{"formula": "hexagonal lithium zinc antimonide", "sg": "P63mc", "xc": "DFT-HSE06", "computed direct band gap [eV]": 1.06}
{"formula": "cubic V13Rh3", "sg": "Pm-3m", "xc": "DFT-r2SCAN", "net magnetization [μB/atom]": 0.00}